* amorphous form of Ga2O3, Ga atom (bonded to 4 O at 1.79 to 1.97 Å), defect-free, melt-quenched sample 2: r2SCAN with semicore states (remark: such values missed their lab check; a learned potential made the glass) ⁷¹Ga C_Q 37.5 MHz
* amorphous form of InGaZnO4, Ga atom (bonded to 6 O; 3.91 Å from the defect) at an O vacancy holding one H (charge +1; as H on metal; the missing O was bonded to 3 In and 1 Ga; nearest metals In at 1.9 Å, In at 2.1 Å, Ga at 2.4 Å, In at 2.4 Å and Ga at 3.3 Å): LAK on r2SCAN geometries (remark: such values missed their lab check; a learned potential made the glass; includes a lasting rearrangement of the glass) ⁷¹Ga C_Q 20.8 MHz
* amorphous oxide with a metal composition of In:Ga:Zn = 1:3:2, Ga atom (bonded to 4 O; 2.74 Å from the defect) at interstitial H (charge -1; as a hydroxyl; nearest metals Ga at 2.4 Å, Zn at 2.5 Å, Zn at 2.5 Å, Zn at 2.7 Å and Ga at 2.7 Å): HSE06 on r2SCAN geometries (remark: such values missed their lab check; a learned potential made the glass; metals trap two of the electrons, and in HSE06 such forms are almost never as stable as charge +1; includes a lasting rearrangement of the glass; the sign means little, as η is near 1) ⁷¹Ga C_Q -11.3 MHz
* amorphous oxide with a metal composition of In:Ga:Zn = 10:1:1, Ga atom (bonded to 6 O at 1.92 to 2.27 Å), defect-free, melt-quenched sample 3: HSE06 on r2SCAN geometries (remark: such values missed their lab check; a learned potential made the glass) ⁷¹Ga C_Q 19.2 MHz
* Ga-Zn-O in the amorphous phase (Ga:Zn at. ratio 2:1), Ga atom (bonded to 5 O; 2.52 Å from the defect) at an O vacancy (charge +2; the missing O was bonded to 3 Ga; nearest metals Ga at 2.4 Å, Ga at 2.5 Å, Ga at 2.6 Å, Ga at 2.8 Å and Zn at 3.0 Å): LAK on r2SCAN geometries (remark: such values missed their lab check; a learned potential made the glass; includes a lasting rearrangement of the glass) ⁷¹Ga C_Q 24.8 MHz
* amorphous Ga-Zn oxide (Ga:Zn = 1:2), Ga atom (bonded to 4 O at 1.81 to 1.92 Å), defect-free, quenched sample 2: LAK on r2SCAN geometries (remark: such values missed their lab check; a learned potential made the glass) ⁷¹Ga C_Q 21.9 MHz